Simulation summary

When HfZrO₄ (P4̄m2) (uniaxial strain ∥ [110]: +2%) is calculated with PBEsol, the energy relative to the unstrained cell is 5.772 meV/atom and the uniaxial stress, positive in tension is 8.716 GPa. We ran PBEsol on Sr₂AsF (P4/mmm) (-3% isotropic strain within the (001) plane) (remark: doubtful) and found that its energy relative to the unstrained cell is 23.50 meV/atom. When rutile MgF₂ (+2% isotropic strain within the (001) plane) is calculated with SevenNet-0 (machine-learned potential), the energy relative to the unstrained cell is 4.408 meV/atom and the mean in-plane stress, positive in tension is 3.023 GPa. We ran r²SCAN+D3(BJ) on anti-CdCl2-type Cs₂O (biaxially strained by +2.4% in the (0001) plane, cell otherwise fixed) and found that its energy relative to the unstrained cell is 3.936 meV/atom and its mean in-plane stress, positive in tension is 0.756 GPa.